{"compound": "[Ge(C₂H₃NO₂)(OH)₃]- (solvent: water)", "system": "trigonal bipyramidal, singlet, ligand bound by 1 O on N and 1 carbonyl O; ligand, in any protonation state: acetohydroxamate", "method": "ωB97M-V/SMD//B3LYP-D4 with no outer waters", "Ge IAO atomic charge [e]": 1.67, "intrinsic atomic orbital charge on the acetohydroxamate ligand [e]": -1.14, "average IAO charge per hydroxide ligand [e]": -0.51, "partial charge on the most positive H atom from intrinsic atomic orbital analysis [e]": 0.402}
{"compound": "aqueous-phase [GeF₂(H₂O)]", "system": "trigonal-pyramidal coordination, total spin 0", "method": "ωB97M-V/SMD//B3LYP-D4 with no outer waters", "Ge IAO atomic charge [e]": 1.04, "IAO charge per coordinated F (avg.) [e]": -0.63, "aqua ligand charge (IAO) [e]": 0.22, "partial charge on the most positive H atom from intrinsic atomic orbital analysis [e]": 0.444}